Relaxed structures from a DFT study of interstitial H near the interface of amorphous HfO2 on monolayer MoS2

They can include metastable forms and reference structures, such as a clean host or a free molecule. Learned potentials proposed many of the starting structures, and made any amorphous part.

A periodic cell (H17Hf92Mo32O192S64, charge -1), relaxed in HSE06+D3(BJ):
397
Lattice="12.6898 10.9897 0 -12.6898 10.9897 0 0 0 19.6023" pbc="T T T"
S -3.422 4.039 1.54
S -5.034 6.795 1.528
S -1.834 6.784 1.515
S 1.341 6.789 1.542
S 7.65 6.797 1.532
S -0.234 9.542 1.509
S 2.906 9.54 1.541
S -3.43 9.561 1.543
S -5.039 12.29 1.533
S 7.655 12.289 1.535
S -6.63 15.037 1.547
S -3.427 15.028 1.539
S -0.25 15.026 1.546
S 6.064 15.034 1.541
S -1.842 17.776 1.519
S 1.332 17.78 1.543
S -0.244 20.543 1.527
S 1.325 1.299 1.567
S -0.243 4.039 1.552
S 2.898 4.045 1.588
S 4.465 6.801 1.58
S -6.623 9.549 1.565
S 6.063 9.546 1.568
S -9.773 9.555 1.553
S 9.253 9.563 1.558
S -8.215 12.294 1.564
S -1.837 12.29 1.561
S 1.322 12.282 1.556
S 4.477 12.286 1.557
S 10.852 12.297 1.568
S 2.9 15.027 1.574
S 4.47 17.797 1.574
Mo -1.826 8.623 3.044
Mo -0.259 0.374 3.096
Mo -1.842 3.145 3.094
Mo 1.32 3.124 3.118
Mo -6.612 5.88 3.076
Mo -3.44 5.883 3.056
Mo -0.25 5.88 3.076
Mo 2.902 5.877 3.12
Mo 6.077 5.881 3.083
Mo -8.198 8.632 3.103
Mo -5.031 8.622 3.069
Mo 1.324 8.616 3.069
Mo 4.486 8.63 3.105
Mo 7.655 8.622 3.076
Mo -9.789 11.374 3.109
Mo -6.618 11.378 3.091
Mo -3.448 11.384 3.074
Mo -0.26 11.356 3.091
Mo 2.898 11.368 3.099
Mo 6.072 11.377 3.09
Mo 9.242 11.387 3.082
Mo -8.198 14.12 3.107
Mo -5.029 14.125 3.065
Mo -1.843 14.13 3.089
Mo 1.319 14.111 3.106
Mo 4.492 14.118 3.096
Mo 7.663 14.126 3.065
Mo -3.443 16.872 3.057
Mo -0.259 16.866 3.071
Mo 2.904 16.864 3.099
Mo -1.832 19.61 3.052
Mo 1.328 19.612 3.074
S 1.304 1.282 4.641
S -3.446 4.065 4.608
S -0.265 4.07 4.631
S -5.018 6.797 4.601
S -1.858 6.798 4.581
S 1.316 6.8 4.635
S 4.505 6.796 4.637
S 7.672 6.795 4.607
S -9.791 9.531 4.635
S -6.599 9.541 4.633
S -3.424 9.519 4.566
S -0.256 9.514 4.596
S 2.893 9.533 4.631
S 6.084 9.544 4.635
S 9.261 9.52 4.574
S -8.196 12.287 4.642
S -5.032 12.302 4.614
S -1.868 12.287 4.617
S 1.305 12.269 4.63
S 4.489 12.286 4.634
S 7.654 12.306 4.616
S 10.822 12.294 4.623
S -6.596 15.042 4.619
S 2.915 15.034 4.642
S 6.09 15.042 4.612
S -3.445 15.05 4.606
S -0.264 15.053 4.623
S -1.861 17.781 4.585
S 1.319 17.783 4.622
S 4.502 17.78 4.628
S -0.254 20.506 4.598
S 2.916 4.045 4.657
H -3.651 10.112 6.664
H 9.04 10.119 6.667
H -1.422 7.45 6.947
H -1.428 18.433 6.946
H -3.68 3.414 7.138
H -3.679 14.399 7.13
O -10.22 13.04 7.222
O 2.466 13.025 7.226
O -0.638 2.581 7.34
O -0.797 10.665 7.269
O 11.886 10.674 7.252
O -3.545 10.788 7.338
O 9.143 10.795 7.342
O -0.64 13.566 7.338
O -0.56 18.519 7.348
H 6.283 5.452 7.445
O -0.561 7.53 7.364
Hf -1.97 12.182 7.533
Hf 10.716 12.194 7.536
H 6.285 16.437 7.45
O 1.576 4.781 7.615
O -5.98 6.312 7.559
O 6.708 6.316 7.555
O 3.614 6.642 7.635
O 1.581 15.761 7.614
O 3.614 17.624 7.644
O -8.402 9.818 7.815
O 4.285 9.816 7.828
O -7.379 14.896 7.798
O 5.31 14.889 7.801
O -10.803 9.799 7.949
O -3.752 13.815 7.898
O 8.94 13.813 7.901
O 1.887 9.791 7.971
O -7.538 12.099 8.249
Hf 1.031 2.875 8.338
Hf 3.578 4.755 8.281
O -1.695 5.013 8.341
Hf -9.614 11.523 8.31
Hf 3.073 11.517 8.325
O 5.151 12.096 8.262
Hf 1.027 13.853 8.34
Hf 3.578 15.735 8.29
O -1.696 16.013 8.332
Hf -0.045 9.296 8.419
Hf -0.049 20.293 8.395
O -5.147 9.002 8.477
O 7.543 9.003 8.482
Hf 0.08 5.838 8.565
Hf -9.459 8.248 8.622
Hf 3.233 8.241 8.638
Hf 0.084 16.825 8.558
Hf -6.118 13.602 8.654
Hf 6.571 13.596 8.66
Hf -6.73 10.24 8.838
Hf 5.956 10.236 8.849
O 1.269 18.53 9.046
O 1.273 7.528 9.061
O -5.21 11.68 9.234
O 7.482 11.678 9.243
O 1.046 1.136 9.297
Hf -5.501 7.075 9.261
Hf 7.187 7.074 9.259
O 1.043 12.116 9.309
O -3.603 6.439 9.437
O -2.001 8.86 9.409
Hf -3.605 10.075 9.397
Hf 9.088 10.075 9.397
O -2.241 11.715 9.43
O 10.455 11.717 9.432
O -3.603 17.432 9.431
O -1.996 19.848 9.395
O 2.948 3.24 9.585
Hf -3.089 4.415 9.611
O -7.41 8.104 9.563
O 5.279 8.102 9.569
O 2.946 14.212 9.586
O -5.217 15.383 9.559
Hf -3.09 15.406 9.601
O 7.475 15.377 9.563
O 0.555 4.276 9.896
O 0.538 15.261 9.876
O 3.685 5.574 10.163
O 3.706 16.535 10.176
O -9.531 11.18 10.313
O 3.158 11.168 10.329
O 0.431 20.722 10.345
O -0.511 6.562 10.439
O 0.436 9.706 10.372
O -0.493 17.553 10.441
O -6.75 13.543 10.517
O 5.943 13.54 10.526
O -1.589 3.208 10.587
O -1.596 14.197 10.581
O 3.042 19.29 10.739
O 3.041 8.297 10.761
O -4.256 8.558 10.845
O 8.446 8.556 10.843
O -6.907 10.586 10.77
O 5.78 10.584 10.779
Hf -2.486 7.367 10.936
Hf -2.478 18.354 10.928
O -4.147 13.642 11.014
O 8.55 13.642 11.021
O -6.215 6.231 11.072
O 6.478 6.234 11.07
Hf 0.872 7.932 11.191
Hf -11.522 11.535 11.189
Hf 1.166 11.51 11.204
Hf 0.865 18.959 11.166
Hf 4.604 6.992 11.299
O -3.83 10.947 11.3
O 8.87 10.945 11.304
Hf -2.393 12.568 11.314
Hf 10.302 12.567 11.318
Hf 4.603 17.985 11.287
O -2.435 5.358 11.378
Hf -5.597 12.073 11.423
Hf 7.093 12.064 11.427
O -2.43 16.348 11.365
Hf 2.92 4.035 11.456
Hf 2.959 14.981 11.466
Hf -0.498 4.69 11.636
Hf -5.857 15.164 11.552
Hf 6.844 15.158 11.559
Hf -0.491 15.676 11.626
Hf -8.653 10.216 11.854
Hf 4.03 10.215 11.879
O 1.488 5.472 11.968
O 1.515 16.399 11.959
O 1.785 2.327 12.091
O -1.054 8.259 12.127
O 1.802 13.293 12.102
O -1.05 19.27 12.111
O -0.643 0.781 12.188
O -0.648 11.773 12.188
O 4.872 4.274 12.274
O 4.894 15.232 12.298
O -7.481 8.617 12.478
O 5.225 8.619 12.476
O -10.618 10.257 12.475
O 2.078 10.265 12.512
Hf -4.422 9.326 12.757
Hf 8.28 9.321 12.755
O -4.493 4.7 13.03
O -3.417 7.426 12.98
O 1.503 7.913 13.048
O -8.132 11.642 13.03
O 4.576 11.657 13.028
O -5.831 13.449 13.03
O 6.88 13.439 13.041
O -4.498 15.693 13.023
O -3.397 18.409 12.975
O 1.521 18.886 13.014
O 3.759 6.572 13.14
O 3.767 17.543 13.127
O -5.55 10.905 13.176
O 7.149 10.896 13.175
O -2.874 12.713 13.289
O 9.83 12.706 13.298
O -0.367 3.623 13.369
O -0.366 14.594 13.356
O -2.72 9.867 13.489
O 9.973 9.854 13.514
O -0.481 17.163 13.636
O 2.777 4.058 13.676
O -0.485 6.202 13.709
O 2.796 15.027 13.686
Hf 1.779 6.126 14.033
Hf 1.798 17.077 13.972
Hf -1.618 18.956 14.044
Hf 1.322 2.634 14.14
Hf -1.642 7.982 14.055
Hf -1.491 11.376 14.129
Hf 11.203 11.368 14.132
Hf 1.331 13.599 14.143
O -6.659 5.977 14.185
O 6.035 5.981 14.181
Hf -7.653 7.767 14.327
Hf 5.038 7.775 14.321
Hf -4.14 14.041 14.271
Hf 8.567 14.039 14.279
Hf 4.64 4.503 14.433
Hf -4.628 6.314 14.388
O -5.509 8.34 14.372
O 7.209 8.342 14.367
Hf 1.605 9.446 14.426
Hf -6.782 11.915 14.441
Hf 5.926 11.919 14.44
Hf 4.651 15.483 14.446
Hf -4.619 17.304 14.385
Hf 1.618 20.459 14.371
O -0.418 20.597 14.525
O -0.444 9.612 14.55
O -10.983 11.546 14.653
O 1.692 11.539 14.682
O -9.118 9.121 14.821
O 3.588 9.144 14.819
O -2.682 6.227 15.13
O -7.9 13.524 15.119
O 4.804 13.517 15.141
O -2.669 17.199 15.116
Hf -1.11 4.844 15.225
Hf -1.101 15.798 15.156
O -0.233 1.78 15.338
O 0.943 4.587 15.34
O -0.24 12.791 15.33
O 0.955 15.571 15.311
O 1.386 7.561 15.422
O -2.492 14.306 15.438
O 1.37 18.544 15.356
O -2.477 3.317 15.456
O -4.86 4.556 15.502
O 3.457 5.851 15.468
O -5.167 12.833 15.527
O 7.553 12.812 15.531
O -4.856 15.561 15.503
O 3.452 16.852 15.463
O -6.977 10.344 15.658
O 5.747 10.352 15.658
O -2.844 8.756 15.843
O -2.504 11.576 15.783
O 10.206 11.551 15.801
O 9.969 8.738 15.868
O 2.269 2.613 16.098
O 2.269 13.596 16.103
O 5.303 7.859 16.325
O -4.855 6.945 16.45
O -7.426 7.847 16.352
O -0.682 17.551 16.406
O -0.734 6.562 16.532
O 7.879 6.975 16.462
Hf -5.592 8.934 16.583
Hf 7.098 8.94 16.559
O -11.029 9.692 16.624
O 1.664 9.699 16.645
O -7.392 15.517 16.591
O 5.295 15.53 16.589
Hf -11.391 11.728 16.7
Hf 1.287 11.721 16.723
Hf -8.776 9.535 16.831
Hf 3.919 9.524 16.84
Hf -1.438 2.105 17.032
Hf -1.455 13.104 17.019
Hf -2.571 7.173 17.107
O -4.622 10.599 17.135
Hf -8.448 13.47 17.086
Hf 4.239 13.452 17.097
O -0.84 15.095 17.14
Hf -2.492 18.129 17.098
O -0.835 4.085 17.18
O 8.109 10.557 17.165
Hf 0.846 18.735 17.227
Hf 1.241 4.003 17.302
Hf -5.482 5.091 17.318
Hf -2.46 10.228 17.32
Hf 10.284 10.209 17.339
O -9.338 11.54 17.283
O 3.352 11.546 17.304
Hf 1.234 14.989 17.281
Hf -5.485 16.106 17.314
Hf 3.798 6 17.444
Hf 0.795 7.786 17.386
O 12.092 11.131 17.397
O -0.629 11.154 17.379
Hf 3.811 16.993 17.437
Hf -4.942 12.6 17.496
Hf 7.769 12.569 17.499
O 3.164 7.913 17.747
O 1.66 5.933 17.84
O 1.645 16.929 17.836
O 3.079 18.922 17.784
O -1.247 8.56 17.899
O -6.884 12.591 17.919
O 5.822 12.589 17.912
O -1.045 19.466 17.921
O 0.569 2.216 18.005
O 0.554 13.227 18.006
O 3.259 15.005 18.035
O 3.26 3.992 18.053
O -7.031 9.498 18.129
O 5.685 9.481 18.125
O -4.88 14.479 18.146
O 7.839 14.45 18.131
O -3.54 5.698 18.234
O -3.885 8.545 18.205
O 9.014 8.543 18.249
O -2.949 12.321 18.17
O 9.768 12.292 18.182
O -3.505 16.679 18.213
O -7.014 6.107 18.509
O 5.679 6.129 18.501
H -6.85 10.383 18.47
H 5.868 10.354 18.491
H -3.154 4.919 18.639
H -3.145 15.89 18.624
H -6.847 6.888 19.04
H 5.829 6.936 18.998
H 1.032 8.381 19.228
H 8.911 8.431 19.195
H -4.019 8.488 19.152
